DFT results

A Li-on-Sr substitution (Li(Sr)) in strontium copper oxide SrCu₂O₂ [I4₁/amd, #141] (growth conditions most conducive to defect formation) was studied in r²SCAN with HSE06 band edges (remark: further charges may be stable), where its formation energy with Fermi level in mid gap equals 0.18 eV.
The Ag vacancy (V(Ag)) in In₂Ag₂Te₃S [C2, #5] (growth conditions most conducive to defect formation) was studied in r²SCAN+rVV10 with HSE06 band edges, where its formation energy with Fermi level in mid gap equals 0.28 eV.
Within r²SCAN with HSE06 band edges, a Cl-on-O substitution (Cl(O)) in MgSeO₃ [Pnma, #62] (Wyckoff 8d, x = 0.18, y = 0.08, z = 0.36, optimal growth conditions for forming this defect) is found to have a formation energy with Fermi level in mid gap of 3.11 eV.
Interstitial Cl (Clᵢ) in bixbyite In₂O₃ [Ia3̄, #206] (growth conditions most conducive to defect formation) was studied in r²SCAN with HSE06 band edges (remark: further charges may be stable), where its formation energy with Fermi level in mid gap equals 4.62 eV.
Antisite Te on the S sublattice (Te(S)) in Cd₃TeS₂ [Fdd2, #43] (8a site at x = 0, y = 0, z = 0.14, growth conditions giving the lowest defect formation energy) was studied in r²SCAN+rVV10 with HSE06 band edges, where its formation energy with Fermi level in mid gap equals 0.06 eV.
Antisite S on the Ge sublattice (S(Ge)) in ordered GeSe₀.₇₅S₀.₂₅ [P1̄, #2] (2i site at (0.24, 0.87, 0.38), under the growth conditions most favorable for the defect) was studied in r²SCAN+rVV10 with HSE06 band edges, where its formation energy with Fermi level in mid gap equals 1.79 eV.
The S self-interstitial (Sᵢ) in Mg₃Se₂S [Cc, #9] (growth conditions most conducive to defect formation) was studied in r²SCAN+rVV10 with HSE06 band edges (remark: further charges may be stable), where its formation energy with Fermi level in mid gap equals 1.84 eV.
The N vacancy (V(N)) in SrS₂C₂N₂ [C2/c, #15] (in equilibrium with the host's decomposition products) was studied in r²SCAN with HSE06 band edges (remark: further charges may be stable), where its formation energy with Fermi level in mid gap equals 3.54 eV.
A N-on-O substitution (N(O)) in Na₂UO₉P₂ [Pna2₁, #33] (4a site at x = 0.04, y = 0.53, z = 0.78, growth conditions giving the lowest defect formation energy) was studied in r²SCAN with HSE06 band edges, where its formation energy with Fermi level in mid gap equals 3.17 eV.
Tm on Cs's site in CsTmS2 [R-3m] (in the growth that favours it most) was studied in r²SCAN+rVV10 with HSE06 band edges (remark: further charges may be stable), where its formation energy with Fermi level in mid gap equals 0.90 eV.
Sn vacancy in Sn5W8O22 [P63/m] (site 4f at 1/3 2/3 0.07, in the growth that favours it most) was studied in r²SCAN with HSE06 band edges, where its formation energy with Fermi level in mid gap equals 1.97 eV.
A Zr-on-Dy substitution (Zr(Dy)) in sodium dysprosium selenide NaDySe₂ [R3̄m, #166] (growth conditions most conducive to defect formation) was studied in r²SCAN+rVV10 with HSE06 band edges (remark: further charges may be stable), where its formation energy with Fermi level in mid gap equals -0.31 eV.
An O-on-N substitution (O(N)) in calcium aluminum nitride Ca₃AlN₃ [P2₁/c, #14] (Wyckoff 4e, fractional coordinates (0.34, 0.07, 0.68), defect formation energy minimized over allowed chemical potentials) was studied in r²SCAN with HSE06 band edges, where its formation energy with Fermi level in mid gap equals 0.69 eV.
An Al-on-Mg substitution (Al(Mg)) in calcium magnesium germanide CaMgGe [Pnma, #62] (growth conditions most conducive to defect formation) was studied in r²SCAN with HSE06 band edges (remark: further charges may be stable), where its formation energy with Fermi level in mid gap equals 0.27 eV.
The Ba vacancy (Vac(Ba)) in barium vanadium oxide BaV₈O₂₁ [P1̄, #2] (growth conditions most conducive to defect formation) was studied in r²SCAN with HSE06 band edges (remark: further charges may be stable), where its formation energy with Fermi level in mid gap equals 3.75 eV.
A Ba-on-K substitution (Ba(K)) in potassium silver antimonide K₂AgSb [Cmcm, #63] (growth conditions most conducive to defect formation) was studied in r²SCAN+rVV10 with HSE06 band edges, where its formation energy with Fermi level in mid gap equals 0.38 eV.